Formula	Symmetry	System	Method	Remark	Result
(100)-oriented kesterite Ag2CdSe4Sn surface	-	-	the study of adsorption in HSE06 (starting from r²SCAN+rVV10's structures)	-	HSE06 adsorption energy of O 1.58 eV; HSE06 adsorption energy of S -0.22 eV; oxygen adsorption energy minus sulfur adsorption energy with the HSE06 hybrid functional 1.79 eV
La2Pb5Sn3	Cmmm	(010) surface	the study of adsorption in HSE06 (starting from r²SCAN's structures)	-	HSE06 adsorption energy of O 1.10 eV
(11-1)-oriented AlN3Sr3 surface	P21/c	-	the study of adsorption in HSE06 (starting from r²SCAN+rVV10's structures)	-	HSE06 adsorption energy of O -0.04 eV; HSE06 adsorption energy of S -2.44 eV; oxygen adsorption energy minus sulfur adsorption energy with the HSE06 hybrid functional 2.40 eV
(102)-oriented Ge2SiSn surface	I-42d	-	the study of adsorption in HSE06 (starting from r²SCAN's structures)	-	HSE06 adsorption energy of O -0.44 eV; HSE06 adsorption energy of S -0.53 eV; oxygen adsorption energy minus sulfur adsorption energy with the HSE06 hybrid functional 0.09 eV
Y2Se3	Fddd	(010) surface	the study of adsorption in HSE06 (starting from r²SCAN's structures)	-	HSE06 adsorption energy of O 1.16 eV; HSE06 adsorption energy of S -0.08 eV; oxygen adsorption energy minus sulfur adsorption energy with the HSE06 hybrid functional 1.24 eV
(110)-oriented Au7Hf2Y surface	P4/mmm	-	the study of adsorption in HSE06 (starting from r²SCAN's structures)	-	HSE06 adsorption energy of O -0.68 eV
(001)-oriented AsNiSc2 surface	Pmmn	-	the study of adsorption in HSE06 (starting from r²SCAN's structures)	on one of two sides that nearly tie	HSE06 adsorption energy of O 0.40 eV
(110)-oriented Ag2GeHgSe4 surface	I-4	-	the study of adsorption in HSE06 (starting from r²SCAN+rVV10's structures)	-	HSE06 adsorption energy of O 2.20 eV; HSE06 adsorption energy of S 0.63 eV; oxygen adsorption energy minus sulfur adsorption energy with the HSE06 hybrid functional 1.57 eV
CsC8	Cmmm	(010) surface	the study of adsorption in HSE06 (starting from r²SCAN's structures)	-	HSE06 adsorption energy of O 1.12 eV
(001)-oriented Ru6SnTa5 surface	P2/m	-	the study of adsorption in HSE06 (starting from r²SCAN's structures)	-	HSE06 adsorption energy of O -2.52 eV
(010)-oriented Ga24La4Pt9 surface	C2/m	-	the study of adsorption in HSE06 (starting from r²SCAN's structures)	-	HSE06 adsorption energy of O -0.86 eV
Mg2Cr8Ir4Pd9Ag	P4/mmm	(001) surface	the study of adsorption in HSE06 (starting from r²SCAN's structures)	-	HSE06 adsorption energy of O 0.52 eV